| compound | symmetry | method | result |
|---|---|---|---|
| V-W-Mn compound V2WMn3 | P4/mmm, tetragonal | DFT-r2SCAN | log moment slope with log volume 2.58; hydrostatic bulk modulus 111 GPa |
| Sc-Zr-Zn compound ScZr3Zn4 | P4/mmm, tetragonal | DFT-r2SCAN | states at the Fermi level 0.57 per eV per atom |
| sodium silver lead fluoride (Na2AgPbF8) | Cmmm, orthorhombic | DFT-HSE06 | theoretical band gap 3.02 eV |
| Cl2GeI2Tl2 | I4/mmm, tetragonal | r2SCAN+rVV10 | electrons per atom (filled shells, I 5p) 5.2; band centre from the valence band top (filled shells, I 5p) -2.30 eV; electrons per atom (filled shells, Cl 3p) 5.4; band centre from the valence band top (filled shells, Cl 3p) -3.98 eV |
| europium rhodium germanide (EuRh2Ge2) | I4/mmm, tetragonal | DFT-r2SCAN | reflectance (450 nm) 43 %; reflectance (550 nm) 46 %; reflectance (633 nm) 49 %; reflectance (650 nm) 50 % |
| Sr4RhPd | C2/c | DFT-r2SCAN | field gradient Vzz (Rh) -6.61 ×10²¹ V/m²; field gradient's asymmetry (Rh) 0.62; field gradient Vzz (Pd) -3.31 ×10²¹ V/m²; field gradient's asymmetry (Pd) 0.99; quadrupole coupling size (Pd) 52.9 MHz; highest NQR line (Pd) 14.0 MHz |
| Ir-Cu-Ga compound IrCuGa3 | C2/m, monoclinic | DFT-r2SCAN | mean Bader charge (Ir) -1.20 e; mean Bader charge (Cu) -0.23 e; mean Bader charge (Ga) 0.48 e |
| Sc3Au4Zn2In2 | P-3m1 | DFT-r2SCAN | plasma frequency 4.28 eV; rms Fermi velocity 5.18 ×10⁵ m/s; resistivity times mean free path 15.3 ×10⁻¹⁶ Ω m²; lowest plasma frequency 4.13 eV; highest plasma frequency 4.56 eV; resistivity times mean free path along best axis 13.1 ×10⁻¹⁶ Ω m² |
| Y-Ag-Al compound Y3Ag2Al | P4/mmm, tetragonal | DFT-r2SCAN | nearest neighbours (Y–Ag) 3.11 Å; nearest neighbours (Y–Al) 3.13 Å |
| B2O6PbTi | R-3, rhombohedral | r2SCAN shifted to the HSE06 gap | onset of direct absorption at 1 per μm 4.17 eV; theoretical onset above band gap 0.20 eV; onset of direct absorption at 10 per μm 4.25 eV; direct absorption at 589 nm 0.00 per μm; efficiency of an ideal solar cell 0.5 μm thick by direct absorption 0.0 % |
| lithium lanthanum palladium oxide (LiLa4PdO8) | Cmmm, orthorhombic | DFT-r2SCAN | mean electron effective mass 3.70 electron masses |
| La2PdAl3 | R-3m | DFT-r2SCAN | permittivity at 633 nm (ε1) -6.6; permittivity at 633 nm (ε2) 24 |
| Mg-Fe-Pt compound MgFePt2 | P4/mmm, tetragonal | DFT-r2SCAN | states at the Fermi level 0.24 per eV per atom |
| K2Co3V2O8(OH)2 | C2/m | r2SCAN+U | quadrupole coupling size (V) 0.467 MHz; highest NQR line (V) 0.100 MHz; field gradient Vzz (H) 3.82 ×10²¹ V/m²; field gradient's asymmetry (H) 0.02; quadrupole coupling size (H) 0.264 MHz; highest NQR line (H) 0.199 MHz |
| barium lutetium fluoride (BaLu2F8) | C2/m, monoclinic | r2SCAN+SOC | valence spin splitting 0.00 meV; valence spin splitting coefficient α 0.00 eV Å; conduction spin splitting 0.00 meV; conduction spin splitting coefficient α 0.00 eV Å |
| rubidium actinium plutonium oxide (Rb2AcPuO6) | Fm-3m, cubic | DFT-r2SCAN | formation energy -2.68 eV per atom |